We ran PBEsol on Sn₄PbMgSe₆ (space group C2/m) and found that its heat of formation is -0.57 eV per atom.
We ran LDA on Sn5Ge2Pb3 (space group R3m) and found that its heat of formation is 0.19 eV per atom.
When LaCu₂BiO₂Se₂ (space group P4mm) is calculated with MACE-MPA-0 (machine-learned potential), the heat of formation is -1.39 eV per atom.
When Ba5Sr3Ca2Zn2 (space group I4mm) (I4mm order with 53% unlike pairs) is calculated with PBEsol, the heat of formation is -0.03 eV per atom.
When PtMg7 (space group Fm-3m) is calculated with TM (remark: doubtful: it includes the strain energy of another functional's geometry), the heat of formation is -0.12 eV per atom.
When SiS2 (Ibam) is measured, the formation enthalpy is -250.6 kJ/mol (298 K). When SiS₂ (space group I4/mcm) is calculated with SCAN+rVV10, the heat of formation is -0.80 eV per atom.
We ran r²SCAN on BaCuSn₃ (space group I4mm) and found that its heat of formation is -0.43 eV per atom.
When LuCrB₄ (space group Cmmm) is calculated with revTPSS (remark: doubtful: it includes the strain energy of another functional's geometry), the heat of formation is -0.77 eV per atom.
When Sr₃Mn₂FeO₉ (space group P3m1) is calculated with TM (remark: doubtful: it includes the strain energy of another functional's geometry), the heat of formation is -2.33 eV per atom.
We ran r2SCAN+D3(BJ) on Ga5Al3Se7S (space group P3m1) and found that its heat of formation is -0.75 eV per atom.
When Y3Ru2In (space group P4/mmm) is calculated with PBEsol, the heat of formation is -0.39 eV per atom.
When VCrP (space group P3̄1m) is calculated with LDA (remark: doubtful: it includes the strain energy of another functional's geometry), the heat of formation is -0.26 eV per atom.